According to PBE, trigonal K2PtC2 (potassium platinum carbide) (P-3m1, No. 164) has a lowest zone-center optical phonon frequency (negative if imaginary) of 52.11 cm^-1.
At the RPBE level, trigonal TiMoN2 (titanium molybdenum nitride) (P-3m1, No. 164) shows a lowest zone-center optical phonon frequency (negative if imaginary) of 211.3 cm^-1.
At the PBE level, CuSe (P63mc) shows a lowest zone-center optical phonon frequency (negative if imaginary) of 56.12 cm^-1.
According to SevenNet-0 (machine-learned potential), orthorhombic Mg2TlGaI8 (magnesium thallium gallium iodide) (Cmmm, No. 65) (remark: doubtful: it relaxed to a cell whose proportions differ from the given one's by over 8%) has a lowest zone-center optical phonon frequency (negative if imaginary) of -76.69 cm^-1.
According to PBE+D3(BJ), monoclinic Mg2ZnCl6 (magnesium zinc chloride) (C2/m, No. 12) ((100) in-plane biaxial strain of +1%) has a lowest zone-center optical phonon frequency (negative if imaginary) of 77.62 cm^-1, an average electronic part of the relative permittivity of 3.067 and an orientationally averaged refractive index in the long-wavelength limit of 1.751.
According to PBEsol, orthorhombic MoW2S9 (molybdenum tungsten sulfide) (Cmmm, No. 65) has a lowest zone-center optical phonon frequency (negative if imaginary) of -134.3 cm^-1.
At the PET-MAD-S 1.6 (machine-learned potential) level, CuGaSTe (R3m) (+2% uniaxial strain along [0001], other dimensions held) shows a lowest zone-center optical phonon frequency (negative if imaginary) of 55.69 cm^-1.
At the PET-OMat-S (machine-learned potential) level, a 2D form of ordered ZnS0.5Se0.5 shows a lowest zone-center optical phonon frequency (negative if imaginary) of -41.61 cm^-1.
According to PBE, cubic perovskite potassium niobate (biaxially strained by -2.25% in the (110) plane, cell otherwise fixed) has a lowest zone-center optical phonon frequency (negative if imaginary) of -187.2 cm^-1.
At the PET-OMat-S (machine-learned potential) level, rhombohedral Sr2SiCO6 (R32, No. 155) shows a lowest zone-center optical phonon frequency (negative if imaginary) of 60.69 cm^-1.
At the PET-OMat-S (machine-learned potential) level, trigonal Pb3S2Se (P-3m1, No. 164) shows a lowest zone-center optical phonon frequency (negative if imaginary) of 22.24 cm^-1.
According to MACE-MPA-0 (machine-learned potential), orthorhombic K2MgO2 (potassium magnesium oxide) (Immm, No. 71) has a lowest zone-center optical phonon frequency (negative if imaginary) of 75.18 cm^-1.
At the r2SCAN level, B3 aluminum phosphide ((001) in-plane biaxial strain of +0.8%) shows a lowest zone-center optical phonon frequency (negative if imaginary) of 434.7 cm^-1.
According to PBEsol, a 2D form of thallium gallium disulfide (+2% equibiaxial in-plane strain) has a lowest zone-center optical phonon frequency (negative if imaginary) of 46.36 cm^-1.
At the GFN1-xTB (tight binding) level, NaAg4I5 (C2/m) shows a lowest zone-center optical phonon frequency (negative if imaginary) of 35.48 cm^-1.
At the Tersoff (force field) level, tetragonal ordered Ge0.75Si0.25 (P-4m2, No. 115) (uniaxially strained by +1.5% along [100]) shows a lowest zone-center optical phonon frequency (negative if imaginary) of 166.6 cm^-1.